Calculations on Sr2Ir2AlSi (P4mm) (-3% biaxial strain in the (001) plane) with r2SCAN meta-GGA yield a DOS near E_F (about ±0.2 eV) of 0.659 states/eV per atom, a strain-induced change in total energy of 23.72 meV atom⁻¹ and an average in-plane normal stress (+ tensile, − compressive) of -4.625 GPa.
Calculations on LiInS2 (P-4m2) with AFQMC yield an E_coh of 3.687 eV per atom.
With r2SCAN meta-GGA, we obtain for La3CuSnSe7 (P63) (-1.2% biaxial strain in the (0001) plane) a V/N of 26.6 Å³ per atom.
With HSE06+D3(BJ), we obtain for CS2 (R-3c) (at 2 GPa) a computed minimum direct band gap of 3.380 eV.
Calculations on Ir4RhAl5 (P4/m) with GGA-PBEsol yield a DOS near E_F (about ±0.2 eV) of 0.286 states/eV per atom, a shear modulus (VRH average) of 115.6 GPa, a VRH Young's modulus of 298.9 GPa, a C11 of 389.6 GPa, a C12 of 154.7 GPa and a C13 of 173.5 GPa.
Calculations on ZrTiPt (P4/nmm) with HSE03 yield a V/N of 17.9 Å³ per atom.
Calculations on Ta6CSb (R-3) with HISS+SOC yield a computed electronic band gap of 0.00 eV.
Calculations on sodium hexafluorotantalate (P42/mcm) with HSE06 hybrid DFT yield a computed electronic band gap of 8.29 eV.
Calculations on LaPtZn (P63/mmc) with SevenNet-l3i5 (machine-learned potential) (remark: doubtful: it relaxed to a cell whose proportions differ from the given one's by over 8%) yield a C44 of 15.12 GPa, a ν_VRH of 0.433, a polycrystalline P-wave velocity of 3.210 km s⁻¹, an aggregate shear-wave velocity V_S of 1.102 km s⁻¹ and a Debye temperature from elastic wave velocities of 132.5 K.
Calculations on Na2InGaSe4 (I-4) with r²SCAN+D3(BJ)-ATM yield an orientationally averaged effective hole mass (harmonic average) of 0.545 m_e, a highest Gamma-point phonon wavenumber of the calculated cell of 253.2 1/cm and a mixing enthalpy with respect to I-42d NaGaSe2 and I-42d NaInSe2 of 2.032 meV atom⁻¹.
With r2SCAN meta-GGA, we obtain for Ag2HgI4 (P-42m) a heat of formation of -0.47 eV per atom.
Calculations on CdBe3S4 (R3m) (at 0.5 GPa) with r2SCAN meta-GGA yield a computed minimum direct band gap of 2.454 eV.
With rVV10, we obtain for VS2IBr (P-1) a wavenumber of the lowest-lying optical phonon at the Brillouin zone centre (negative if imaginary) of 62.90 1/cm.
With r²SCANh, we obtain for Ge4S3Se (P4/mmm) a computed minimum direct band gap of 0.189 eV.
Calculations on Zn4SeTe3 (Pmm2) with HSE06 hybrid DFT yield a V/N of 27.4 Å³ per atom.
With MACE-MPA-0 (machine-learned potential), we obtain for ZnGa2Te2Se2 (C2) a Debye temperature from elastic wave velocities of 211.8 K.
Calculations on BaMgO2 (P4/nmm) (at 16 GPa) with GGA-PBEsol (remark: without LO-TO splitting) yield a highest Γ-point phonon frequency of 664 1/cm.
With MACE-MPA-0 (machine-learned potential), we obtain for Mn3Rh (Pm-3m) (+2.25% biaxial strain in the (001) plane, other dimensions held) a wavenumber of the lowest-lying optical phonon at the Brillouin zone centre (negative if imaginary) of 117.2 1/cm.
Calculations on Pb2MgSnTe4 (R3m) with CHGNet 0.3.0 (machine-learned potential) (remark: without LO-TO splitting) yield a highest Γ-point phonon frequency of 107 1/cm.
With HSE06 hybrid DFT, we obtain for SrYAlGa3 (R3m) a polycrystalline P-wave velocity of 4.688 km s⁻¹, an aggregate shear-wave velocity V_S of 2.802 km s⁻¹ and a Debye temperature from elastic wave velocities of 333.5 K.
Calculations on TlPbGaBr6 (P3) with r2SCAN meta-GGA yield a computed minimum direct band gap of 2.692 eV.
Calculations on CuRhPt2Al4 (P4mm) with optB86b-vdW (remark: doubtful: it includes the strain energy of another functional's geometry) yield a heat of formation of -0.78 eV per atom.
With r2SCAN meta-GGA, we obtain for SrHOI (P63mc) (-2% biaxial strain in the (0001) plane) a wavenumber of the lowest-lying optical phonon at the Brillouin zone centre (negative if imaginary) of 31.03 1/cm, a direction-averaged optical dielectric constant of 3.323, a mean long-wavelength refractive index of 1.823 and a birefringence Δn (n_e − n_o) of -0.009.
With MACE-MPA-0+D3(BJ) (machine-learned potential), we obtain for Y2PdZnO6 (R-3) (remark: without LO-TO splitting) a highest Γ-point phonon frequency of 601 1/cm.
With r2SCAN meta-GGA, we obtain for SrCuGe3 (I4mm) a V/N of 20.0 Å³ per atom.
With HSE06 hybrid DFT, we obtain for FrKCl2 (R-3m) a V/N of 38.6 Å³ per atom.
With GGA-PBEsol, we obtain for Ba2SrV2O8 (R-3m) a wavenumber of the lowest-lying optical phonon at the Brillouin zone centre (negative if imaginary) of -50.75 1/cm, a direction-averaged optical dielectric constant of 3.998, a mean long-wavelength refractive index of 1.999 and a birefringence Δn (n_e − n_o) of 0.029.
With PET-OMAD-S (machine-learned potential), we obtain for potassium tetrachloroplatinate (P4/mmm) a C44 of 8.09 GPa, a ν_VRH of 0.237, a polycrystalline P-wave velocity of 2.702 km s⁻¹, an aggregate shear-wave velocity V_S of 1.587 km s⁻¹ and a Debye temperature from elastic wave velocities of 171.4 K.
With MACE-MPA-0 (machine-learned potential), we obtain for Ag2InGaTeSe3 (P1) a heat of formation of -0.42 eV per atom.
Calculations on HfIrCoAl (F-43m) with HSE06 hybrid DFT yield a V/N of 15.0 Å³ per atom.
With rVV10, we obtain for Y2Cl2I3Br (P1) (remark: doubtful) an electron band mass of 1.22 m_e.
With PET-OMAD-S (machine-learned potential), we obtain for V8Pd (I4/mmm) (at 4.5 GPa) a V/N of 12.8 Å³ per atom.